First-principles data

GGA-PBE predicts that the (110) surface of MgO [Fm-3m] (7.5 Å film) has an electron affinity (EA) of 2.75 eV. In experiments on MgO (Fm-3m), the electron affinity is 1 eV.
PBE0@PBE predicts that the (0001) surface plane of K3P (potassium phosphide) [P63/mmc] (t_film = 9.7 Å) has an electron affinity (EA) of 1.34 eV.
GGA-PBEsol predicts that the (010) surface plane of BBeLiO3 [P-1] (t_film = 11.9 Å) has an electron affinity (EA) of 1.50 eV.
GGA-PBEsol predicts that the (100) surface plane of S2SeZn3 [Imm2] (t_film = 5.8 Å) has an electron affinity (EA) of 3.72 eV.
HSE gives the (11-20) surface of wurtzite InSb [P63mc] (9.2 Å film) an electron affinity (EA) of 3.54 eV. Experiment gives InSb (cubic, F-43m) an electron affinity of 4.59 eV.
GGA-PBEsol predicts that the (11-20) surface plane of GaAlP2 (gallium aluminum phosphide) [P3m1] (t_film = 7.8 Å) has an electron affinity (EA) of 3.88 eV.
GGA-PBE predicts that the (11-20) surface plane of Cd4S3Se [P3m1] (t_film = 4.2 Å) has an electron affinity (EA) of 3.81 eV.
GGA-PBEsol predicts that the (100) surface of MgCd4Se5 [I-4m2] (8.6 Å film) has an electron affinity (EA) of 4.27 eV.
HSE06@PBE gives a nanosheet of HSi4 an electron affinity (EA) of 3.50 eV.
HSE06@PBE gives the (11-20) surface plane of Ca3SSe2 [P-6m2] (t_film = 10.2 Å) an electron affinity (EA) of 2.09 eV.
PW91 predicts that a sheet of Ga2SeS (remark: doubtful) has an electron affinity (EA) of 3.72 eV.
HSE06@PBE predicts that the (101) surface of stishovite (SiO2) [P42/mnm] (11.3 Å film) has an electron affinity (EA) of 2.62 eV. As measured, SiO2 (amorphous) has an electron affinity of 0.9 eV (298 K).